Relaxed structures from a DFT study of Cl on C's site next to Ga on Si's site in SiC (P63mc); 4H polytype, on the Si site with 4 C at 1.89 to 1.90 Å and the C site with 4 Si at 1.88 to 1.90 Å

They can include metastable forms, forms that only their symmetry keeps from distorting, and reference structures, such as a clean host or a free molecule. Many lattices were held, and may come from another functional. Learned potentials proposed many of the starting structures, and made any amorphous part.

A supercell with the defect (79 C, 1 Cl, 1 Ga and 79 Si atoms), relaxed in r2SCAN:
160
Lattice="-6.1558 10.6622 0 7.6948 -2.6655 -10.0772 -12.3116 -5.3311 0" pbc="T T T"
Si 0.011 -5.325 -10.072
Si -6.159 -0.003 -10.067
Si 0.002 0.001 -10.075
Si -7.697 2.664 -10.073
Si -4.617 2.662 -10.07
Si -1.538 2.659 -10.071
Si -3.072 5.331 -10.074
Si 0.002 5.325 -10.072
C -6.269 -5.27 -8.236
C -2.965 -5.268 -8.229
C -7.708 -2.652 -8.188
C -4.618 -2.67 -8.179
C 1.546 -2.663 -8.19
C 4.616 -2.662 -8.195
C -1.522 -2.647 -8.187
C -9.229 -0.014 -8.193
C -6.159 0.001 -8.18
C -3.082 -0.003 -8.191
C -0.003 0.006 -8.188
C 3.054 0.002 -8.193
C -10.775 2.537 -8.239
C -7.693 2.67 -8.189
C -4.614 2.667 -8.185
C -1.542 2.659 -8.187
C 1.536 2.658 -8.2
C -6.127 5.336 -8.184
C -3.066 5.33 -8.188
C -0.007 5.31 -8.191
Ga -4.618 -6.223 -7.912
Si -6.178 -3.543 -7.58
Si -3.056 -3.539 -7.58
Si 0.01 -3.547 -7.562
Si -4.62 -0.889 -7.558
Si -1.538 -0.877 -7.564
Si 1.528 -0.885 -7.563
Si 4.593 -0.88 -7.581
Si -9.231 1.76 -7.57
Si -6.157 1.778 -7.555
Si -3.079 1.771 -7.558
Si -0.001 1.778 -7.558
Si 3.069 1.779 -7.562
Si -4.599 4.444 -7.559
Si 1.539 4.429 -7.563
Si -7.669 4.454 -7.577
Si -3.072 7.109 -7.56
Si -0.006 7.088 -7.57
Si -7.704 -0.887 -7.549
Si -1.534 4.432 -7.547
C -7.724 -6.22 -5.665
C -9.239 -3.557 -5.662
C -6.168 -3.523 -5.669
C -3.064 -3.52 -5.667
C -10.772 -0.932 -5.686
C -7.707 -0.883 -5.656
C -4.622 -0.886 -5.662
C -1.54 -0.874 -5.667
C 1.526 -0.89 -5.665
C -12.368 1.762 -5.691
C -9.182 1.771 -5.695
C -6.154 1.782 -5.662
C -3.08 1.772 -5.665
C -0.005 1.773 -5.662
C -7.666 4.448 -5.665
C -4.6 4.441 -5.664
C -1.532 4.43 -5.658
C -6.149 7.115 -5.664
C -3.078 7.11 -5.666
Cl -10.779 4.43 -5.565
Si -7.723 -2.63 -5.035
Si -4.62 -2.647 -5.03
Si -1.511 -2.627 -5.039
Si -12.274 -0.013 -5.003
Si -9.281 0 -5.005
Si -6.168 0.003 -5.038
Si -3.083 0.004 -5.039
Si -0.005 0.009 -5.037
Si 3.039 0.008 -5.031
Si -7.693 2.657 -5.035
Si -4.613 2.662 -5.042
Si -1.541 2.663 -5.038
Si 1.531 2.658 -5.04
Si -6.109 5.34 -5.035
Si -3.056 5.33 -5.041
Si -4.607 7.997 -5.04
Si -1.542 7.985 -5.033
Si -6.448 -5.156 -4.917
Si -8.956 5.498 -4.924
Si -10.774 1.972 -4.779
C -6.148 0.002 -3.152
C -3.079 -0.005 -3.152
C 0 -0.002 -3.151
C -4.619 2.665 -3.158
C -1.546 2.653 -3.151
C -3.079 5.334 -3.156
C -7.689 8.002 -3.153
C -4.611 7.995 -3.156
C -9.242 -5.333 -3.142
C -10.772 -2.667 -3.145
C -7.693 -2.67 -3.149
C -4.616 -2.664 -3.149
C -12.349 -0.035 -3.114
C -9.198 -0.026 -3.12
C -13.848 2.662 -3.146
C -10.776 2.689 -3.076
C -7.698 2.663 -3.15
C -12.332 5.344 -3.117
C -9.212 5.347 -3.123
C -6.148 5.332 -3.148
Si -10.774 0.85 -2.563
Si -10.778 -4.441 -2.514
Si -7.724 -4.426 -2.488
Si -12.324 -1.79 -2.507
Si -9.22 -1.779 -2.513
Si -6.159 -1.77 -2.518
Si -3.073 -1.773 -2.516
Si -13.852 0.874 -2.507
Si -7.687 0.876 -2.511
Si -4.615 0.889 -2.525
Si -1.542 0.884 -2.522
Si -12.316 3.547 -2.5
Si -9.231 3.548 -2.506
Si -6.154 3.549 -2.521
Si -15.389 3.551 -2.514
Si -3.082 3.557 -2.534
Si -10.773 6.233 -2.508
Si -7.662 6.237 -2.49
Si -4.607 6.219 -2.521
Si -6.146 8.882 -2.528
C -10.773 -4.446 -0.621
C -12.311 -1.789 -0.613
C -9.211 -1.774 -0.633
C -6.147 -1.776 -0.625
C -13.851 0.889 -0.613
C -10.77 0.872 -0.625
C -7.686 0.893 -0.619
C -4.615 0.89 -0.63
C -1.539 0.885 -0.627
C -15.389 3.553 -0.621
C -12.317 3.554 -0.613
C -9.231 3.554 -0.619
C -6.159 3.553 -0.632
C -3.097 3.564 -0.649
C -13.851 6.224 -0.61
C -10.771 6.216 -0.623
C -7.691 6.216 -0.615
C -4.616 6.218 -0.63
C -9.229 8.882 -0.625
C -6.154 8.859 -0.649
Si -10.739 -2.652 -0.022
Si -12.305 -0.005 -0.002
Si -9.23 0.005 -0.005
Si -6.151 0.003 -0.001
Si -3.078 0.001 -0.005
Si -10.774 2.65 -0.008
Si -4.624 2.667 -0.008
Si -1.572 2.68 -0.029
Si -6.15 5.325 -0.002
Si -3.082 5.334 -0.001
Si -4.615 7.988 0
Si -6.157 10.621 -0.026
